First-principles data

rev-vdW-DF2 run on reaction Mo(acac)* → Mo* + acac* on Mo(110), acac: acetylacetonate (remark: the barrier may be far too high, as the path may not begin at the reactant's lowest pose) finished: breaking Mo-O bond distance at the TS = 2.84 Å, modulus of the imaginary harmonic frequency of the transition structure on a rigid slab = 72 1/cm, Q_ads^TS (Bader, net) = -1.70 e, ZPE correction to the forward barrier = 0.00 eV